Simulation summary

[DFT (r2SCAN)] Ti-Fe-Al compound Ti2FeAl (P4/mmm): ratio of absorption cross-section to particle volume for a small sphere suspended in water at wavelengths of 400 to 700 nm = 11 μm²/μm³, ratio of absorption cross-section to particle volume for a small sphere suspended in water at wavelengths of 700 to 1350 nm = 4.9 μm²/μm³
[DFT (r2SCAN)] La-Rh-Cu compound La2Rh3Cu (R-3m): ratio of absorption cross-section to particle volume for a small sphere suspended in water at wavelengths of 400 to 700 nm = 12 μm²/μm³, ratio of absorption cross-section to particle volume for a small sphere suspended in water at wavelengths of 700 to 1350 nm = 3.6 μm²/μm³
[r²SCAN+rVV10] cesium thallium bromide CsTl2Br4 (Cmcm): ratio of absorption cross-section to particle volume for a small sphere suspended in water at wavelengths of 400 to 700 nm = 10 μm²/μm³, ratio of absorption cross-section to particle volume for a small sphere suspended in water at wavelengths of 700 to 1350 nm = 8.9 μm²/μm³
[DFT (r2SCAN)] Lu-Ni-Al compound LuNi2Al3 (P6/mmm): ratio of absorption cross-section to particle volume for a small sphere suspended in water at wavelengths of 400 to 700 nm = 20 μm²/μm³, ratio of absorption cross-section to particle volume for a small sphere suspended in water at wavelengths of 700 to 1350 nm = 6.3 μm²/μm³
[DFT (r2SCAN)] La-Ag-Au compound La2AgAu (P2_1/m): ratio of absorption cross-section to particle volume for a small sphere suspended in water at wavelengths of 400 to 700 nm = 29 μm²/μm³, ratio of absorption cross-section to particle volume for a small sphere suspended in water at wavelengths of 700 to 1350 nm = 5.2 μm²/μm³
[DFT (r2SCAN)] Y-Ag-Al compound YAg7Al5 (Imm2): ratio of absorption cross-section to particle volume for a small sphere suspended in water at wavelengths of 400 to 700 nm = 14 μm²/μm³, ratio of absorption cross-section to particle volume for a small sphere suspended in water at wavelengths of 700 to 1350 nm = 4.1 μm²/μm³
[DFT (r2SCAN)] ScHfInAl (P4mm): ratio of absorption cross-section to particle volume for a small sphere suspended in water at wavelengths of 400 to 700 nm = 15 μm²/μm³, ratio of absorption cross-section to particle volume for a small sphere suspended in water at wavelengths of 700 to 1350 nm = 6.3 μm²/μm³
[r²SCAN+rVV10] ordered LaSe0.75S0.25 (Cmmm): ratio of absorption cross-section to particle volume for a small sphere suspended in water at wavelengths of 400 to 700 nm = 38 μm²/μm³, ratio of absorption cross-section to particle volume for a small sphere suspended in water at wavelengths of 700 to 1350 nm = 14 μm²/μm³
[DFT (r2SCAN)] Mg-Zr-Pt-Ag compound MgZrPtAg (F-43m): ratio of absorption cross-section to particle volume for a small sphere suspended in water at wavelengths of 400 to 700 nm = 19 μm²/μm³, ratio of absorption cross-section to particle volume for a small sphere suspended in water at wavelengths of 700 to 1350 nm = 7.8 μm²/μm³
[DFT (r2SCAN)] Ta-Mo-Ir compound TaMoIr2 (P4/mmm): ratio of absorption cross-section to particle volume for a small sphere suspended in water at wavelengths of 400 to 700 nm = 9.1 μm²/μm³, ratio of absorption cross-section to particle volume for a small sphere suspended in water at wavelengths of 700 to 1350 nm = 5.7 μm²/μm³
[DFT (r2SCAN)] Mg2PtAu (P4/mmm): ratio of absorption cross-section to particle volume for a small sphere suspended in water at wavelengths of 400 to 700 nm = 14 μm²/μm³, ratio of absorption cross-section to particle volume for a small sphere suspended in water at wavelengths of 700 to 1350 nm = 2.7 μm²/μm³
[DFT (r2SCAN)] calcium rhodium gallium germanide CaRh2GaGe (P4/nmm): ratio of absorption cross-section to particle volume for a small sphere suspended in water at wavelengths of 400 to 700 nm = 21 μm²/μm³, ratio of absorption cross-section to particle volume for a small sphere suspended in water at wavelengths of 700 to 1350 nm = 4.9 μm²/μm³
[r²SCAN+rVV10] Ba-Ir-Bi compound BaIrBi3 (Pmn2_1): ratio of absorption cross-section to particle volume for a small sphere suspended in water at wavelengths of 400 to 700 nm = 14 μm²/μm³, ratio of absorption cross-section to particle volume for a small sphere suspended in water at wavelengths of 700 to 1350 nm = 6.0 μm²/μm³
[DFT (r2SCAN)] Heusler Ru2FeSn: ratio of absorption cross-section to particle volume for a small sphere suspended in water at wavelengths of 400 to 700 nm = 11 μm²/μm³, ratio of absorption cross-section to particle volume for a small sphere suspended in water at wavelengths of 700 to 1350 nm = 4.4 μm²/μm³
[DFT (r2SCAN)] calcium gold arsenide Ca2Au3As (Fmmm): ratio of absorption cross-section to particle volume for a small sphere suspended in water at wavelengths of 400 to 700 nm = 22 μm²/μm³, ratio of absorption cross-section to particle volume for a small sphere suspended in water at wavelengths of 700 to 1350 nm = 3.8 μm²/μm³
[r²SCAN+rVV10] LaYSb2 (R-3m): ratio of absorption cross-section to particle volume for a small sphere suspended in water at wavelengths of 400 to 700 nm = 12 μm²/μm³, ratio of absorption cross-section to particle volume for a small sphere suspended in water at wavelengths of 700 to 1350 nm = 4.8 μm²/μm³
[DFT (r2SCAN)] La4Mg3Sn (R-3m): ratio of absorption cross-section to particle volume for a small sphere suspended in water at wavelengths of 400 to 700 nm = 17 μm²/μm³, ratio of absorption cross-section to particle volume for a small sphere suspended in water at wavelengths of 700 to 1350 nm = 4.8 μm²/μm³
[DFT (r2SCAN)] magnesium tantalum nitride MgTaN2 (I4_1/amd): ratio of absorption cross-section to particle volume for a small sphere suspended in water at wavelengths of 400 to 700 nm = 31 μm²/μm³, ratio of absorption cross-section to particle volume for a small sphere suspended in water at wavelengths of 700 to 1350 nm = 3.4 μm²/μm³
[DFT (r2SCAN)] tantalum manganese germanide Ta2Mn3Ge (P6_3/mmc): ratio of absorption cross-section to particle volume for a small sphere suspended in water at wavelengths of 400 to 700 nm = 12 μm²/μm³, ratio of absorption cross-section to particle volume for a small sphere suspended in water at wavelengths of 700 to 1350 nm = 3.9 μm²/μm³
[r²SCAN+rVV10] Ca-Sn-Bi compound Ca2Sn2Bi (P4/mbm): ratio of absorption cross-section to particle volume for a small sphere suspended in water at wavelengths of 400 to 700 nm = 13 μm²/μm³, ratio of absorption cross-section to particle volume for a small sphere suspended in water at wavelengths of 700 to 1350 nm = 7.6 μm²/μm³
[DFT (r2SCAN)] Li-Pd-Tl compound LiPd2Tl (I4/mmm): ratio of absorption cross-section to particle volume for a small sphere suspended in water at wavelengths of 400 to 700 nm = 25 μm²/μm³, ratio of absorption cross-section to particle volume for a small sphere suspended in water at wavelengths of 700 to 1350 nm = 4.2 μm²/μm³
[DFT (r2SCAN)] Sc-Ga compound ScGa4 (Imma): ratio of absorption cross-section to particle volume for a small sphere suspended in water at wavelengths of 400 to 700 nm = 8.5 μm²/μm³, ratio of absorption cross-section to particle volume for a small sphere suspended in water at wavelengths of 700 to 1350 nm = 2.3 μm²/μm³
[DFT (r2SCAN)] ordered Mg0.25Zn0.75Al3 (P4/mmm): ratio of absorption cross-section to particle volume for a small sphere suspended in water at wavelengths of 400 to 700 nm = 3.4 μm²/μm³, ratio of absorption cross-section to particle volume for a small sphere suspended in water at wavelengths of 700 to 1350 nm = 1.2 μm²/μm³
[DFT (r2SCAN)] Sr-Pd-Zn compound SrPdZn11 (C2/m): ratio of absorption cross-section to particle volume for a small sphere suspended in water at wavelengths of 400 to 700 nm = 13 μm²/μm³, ratio of absorption cross-section to particle volume for a small sphere suspended in water at wavelengths of 700 to 1350 nm = 2.8 μm²/μm³